Simulation summary

With r²SCAN, we obtain for ZnRb2H4 (No. 62) an average QTAIM atomic volume of Rb of 28.7 Å³, an average QTAIM atomic volume of Zn of 16.9 Å³ and an average QTAIM atomic volume of H of 13.6 Å³.
With r²SCAN, we obtain for CrWTi (No. 107) an average QTAIM atomic volume of Ti of 10.3 Å³, an average QTAIM atomic volume of W of 19.9 Å³ and an average QTAIM atomic volume of Cr of 13.3 Å³.
With r²SCAN, we obtain for BiRh2Sr5 (No. 140) an average QTAIM atomic volume of Sr of 23.8 Å³, an average QTAIM atomic volume of Rh of 39.1 Å³ and an average QTAIM atomic volume of Bi of 62.9 Å³.
With r²SCAN, we obtain for KGe2N3 (No. 36) an average QTAIM atomic volume of K of 16.3 Å³, an average QTAIM atomic volume of Ge of 8.8 Å³ and an average QTAIM atomic volume of N of 14.8 Å³.